At the HSE06 with spin-orbit coupling level, CsHgSb (P63/mmc) shows an energy gap Eg from HSE06 with spin-orbit interaction of 0.38 eV.
According to HSE06 with spin-orbit coupling, AsLaSn2Sr (P2_1/m, monoclinic) has an energy gap Eg from HSE06 with spin-orbit interaction of 0.00 eV, a signed inversion gap at the HSE06 level (positive if normal, negative if inverted) of -0.11 eV and a HSE06 topological band gap of 0.00 eV.
According to HSE06 with spin-orbit coupling, BaH2Mg2Pb (P-3m1, trigonal) has an energy gap Eg from HSE06 with spin-orbit interaction of 0.00 eV, a signed inversion gap at the HSE06 level (positive if normal, negative if inverted) of 0.75 eV and a HSE06 topological band gap of 0.00 eV.
According to HSE06 with spin-orbit coupling, Ag8O3 (P-3m1) has an energy gap Eg from HSE06 with spin-orbit interaction of 0.00 eV and a HSE06 topological band gap of 0.00 eV.
According to HSE06 with spin-orbit coupling, NaCl-type tin(II) telluride has an energy gap Eg from HSE06 with spin-orbit interaction of 0.00 eV, a signed inversion gap at the HSE06 level (positive if normal, negative if inverted) of 0.00 eV and a HSE06 topological band gap of 0.00 eV.
According to HSE06 with spin-orbit coupling, BiGaMg2Te2 (P6_3/mmc, hexagonal) has an energy gap Eg from HSE06 with spin-orbit interaction of 0.00 eV and a HSE06 topological band gap of 0.00 eV.
At the HSE06 with spin-orbit coupling level, silver bismuthate (R-3, rhombohedral) shows an energy gap Eg from HSE06 with spin-orbit interaction of 0.00 eV and a HSE06 topological band gap of 0.00 eV.
At the HSE06 with spin-orbit coupling level, Bi3GaMgTe (P-3m1, trigonal) shows an energy gap Eg from HSE06 with spin-orbit interaction of 0.00 eV and a HSE06 topological band gap of 0.00 eV.